First-principles data

At the DFT-r2SCAN level, GaPt2Sc (space group No. 63) (remark: doubtful: it includes the strain energy of another functional's geometry) shows a formation energy of -1.11 eV per atom.
At the PET-OMAD-S (machine-learned potential) level, CdHgS2 (space group No. 160) shows a formation energy of -0.41 eV per atom.